First-principles data

HSE06 on r2SCAN geometries run on amorphous InGaZnO4 of low density (5.53 g/cm³), O atom (bonded to 1 In and 2 Ga at 1.83 to 2.12 Å), defect-free, quenched sample 5 (remark: such values missed their lab check; a learned potential made the glass) finished: C_Q (e²qQ/h) of ¹⁷O = 3.35 MHz